Computed values

Pd2Ni2Fe3 (Cmmm) was studied in DFT-r2SCAN, where its σ_abs/V for a small spherical nanoparticle in water at λ = 400–700 nm equals 13 μm²/μm³ and its σ_abs/V for a small spherical nanoparticle in water at λ = 700–1350 nm equals 4.5 μm²/μm³.
Al3Ru2Mg (P4/mmm) was studied in DFT-r2SCAN, where its σ_abs/V for a small spherical nanoparticle in water at λ = 400–700 nm equals 12 μm²/μm³ and its σ_abs/V for a small spherical nanoparticle in water at λ = 700–1350 nm equals 6.3 μm²/μm³.